Calculated properties

According to CCSD(T)//PBE0-D3(BJ), the gas-phase reaction PtCl4 → PtCl3 + Cl (remark: not checked against measurements; a large T1 diagnostic; the program warned about an electronic state) has a bond dissociation enthalpy at 298 K of 163.6 kJ/mol.